glassy (SiO2)0.8(MgO)0.2 / r²SCAN+rVV10 (remark: a learned potential made the glass) / k_min(300 K) in the Cahill-Pohl model 1.1 W/(m·K) / high-temperature k_min from the Cahill model 1.2 W/(m·K) / speed of sound (longitudinal) 5.80 km/s / shear-wave velocity V_S 3.43 km/s
glassy (SnO2)0.76(ZnO)0.13(GeO2)0.11 / r²SCAN+rVV10 (remark: a learned potential made the glass) / k_min(300 K) in the Cahill-Pohl model 0.98 W/(m·K) / high-temperature k_min from the Cahill model 1.1 W/(m·K) / speed of sound (longitudinal) 5.29 km/s / shear-wave velocity V_S 2.73 km/s
amorphous Hf31Nb25W23Zr21 oxide / r²SCAN+rVV10 (remark: a learned potential made the glass; the cells have voids) / k_min(300 K) in the Cahill-Pohl model 0.78 W/(m·K) / high-temperature k_min from the Cahill model 0.84 W/(m·K) / speed of sound (longitudinal) 4.22 km/s / shear-wave velocity V_S 2.31 km/s
glassy As45Te55 (at.%) / r²SCAN+rVV10 (remark: a learned potential made the glass; its conductivities tend to be high) / k_min(300 K) in the Cahill-Pohl model 0.25 W/(m·K) / high-temperature k_min from the Cahill model 0.25 W/(m·K) / speed of sound (longitudinal) 2.22 km/s / shear-wave velocity V_S 1.17 km/s
glassy Si0.87Ba0.13O0.66N0.81 / r²SCAN+rVV10 (remark: a learned potential made the glass) / k_min(300 K) in the Cahill-Pohl model 1.2 W/(m·K) / high-temperature k_min from the Cahill model 1.4 W/(m·K) / speed of sound (longitudinal) 6.84 km/s / shear-wave velocity V_S 3.87 km/s
glassy Ge42As27Se31 (at.%) / r²SCAN+rVV10 (remark: a learned potential made the glass; its conductivities tend to be high) / k_min(300 K) in the Cahill-Pohl model 0.40 W/(m·K) / high-temperature k_min from the Cahill model 0.41 W/(m·K) / speed of sound (longitudinal) 3.05 km/s / shear-wave velocity V_S 1.70 km/s
glassy Ge5As36Se59 (at.%) / r²SCAN+rVV10 (remark: a learned potential made the glass; its conductivities tend to be high) / k_min(300 K) in the Cahill-Pohl model 0.26 W/(m·K) / high-temperature k_min from the Cahill model 0.26 W/(m·K) / speed of sound (longitudinal) 2.17 km/s / shear-wave velocity V_S 1.16 km/s
glassy Si16Sb12Te49S23 (at.%) / r²SCAN+rVV10 (remark: a learned potential made the glass; its conductivities tend to be high) / k_min(300 K) in the Cahill-Pohl model 0.24 W/(m·K) / high-temperature k_min from the Cahill model 0.24 W/(m·K) / speed of sound (longitudinal) 2.19 km/s / shear-wave velocity V_S 1.18 km/s
amorphous Si63Al17Ca10Ge10 oxide / r²SCAN+rVV10 (remark: a learned potential made the glass) / k_min(300 K) in the Cahill-Pohl model 0.99 W/(m·K) / high-temperature k_min from the Cahill model 1.1 W/(m·K) / speed of sound (longitudinal) 5.42 km/s / shear-wave velocity V_S 3.22 km/s
amorphous Sn46Ga35Zn19 oxide / r²SCAN+rVV10 (remark: a learned potential made the glass) / k_min(300 K) in the Cahill-Pohl model 1.0 W/(m·K) / high-temperature k_min from the Cahill model 1.2 W/(m·K) / speed of sound (longitudinal) 5.48 km/s / shear-wave velocity V_S 2.84 km/s
glassy (TiO2)0.541(ZrO2)0.378(Ta2O5)0.081 / r²SCAN+rVV10 (remark: a learned potential made the glass) / k_min(300 K) in the Cahill-Pohl model 1.1 W/(m·K) / high-temperature k_min from the Cahill model 1.3 W/(m·K) / speed of sound (longitudinal) 5.79 km/s / shear-wave velocity V_S 3.03 km/s
glassy (SiO2)0.883(K2O)0.117 / r²SCAN+rVV10 (remark: a learned potential made the glass) / k_min(300 K) in the Cahill-Pohl model 0.91 W/(m·K) / high-temperature k_min from the Cahill model 1.0 W/(m·K) / speed of sound (longitudinal) 5.23 km/s / shear-wave velocity V_S 3.07 km/s
glassy Ge13Te55Se32 (at.%) / r²SCAN+rVV10 (remark: a learned potential made the glass; its conductivities tend to be high) / k_min(300 K) in the Cahill-Pohl model 0.23 W/(m·K) / high-temperature k_min from the Cahill model 0.23 W/(m·K) / speed of sound (longitudinal) 2.09 km/s / shear-wave velocity V_S 1.12 km/s
glassy SnO2–In2O3 (69.3 mol% SnO2, 30.7 mol% In2O3) / r²SCAN+rVV10 (remark: a learned potential made the glass) / k_min(300 K) in the Cahill-Pohl model 0.94 W/(m·K) / high-temperature k_min from the Cahill model 1.1 W/(m·K) / speed of sound (longitudinal) 5.14 km/s / shear-wave velocity V_S 2.66 km/s
amorphous Hf74La26 oxynitride with 41% N / r²SCAN+rVV10 (remark: a learned potential made the glass) / k_min(300 K) in the Cahill-Pohl model 0.81 W/(m·K) / high-temperature k_min from the Cahill model 0.88 W/(m·K) / speed of sound (longitudinal) 4.55 km/s / shear-wave velocity V_S 2.38 km/s
glassy (SiO2)0.768(P2O5)0.081(ZrO2)0.151 / r²SCAN+rVV10 (remark: a learned potential made the glass) / k_min(300 K) in the Cahill-Pohl model 0.99 W/(m·K) / high-temperature k_min from the Cahill model 1.1 W/(m·K) / speed of sound (longitudinal) 5.39 km/s / shear-wave velocity V_S 3.25 km/s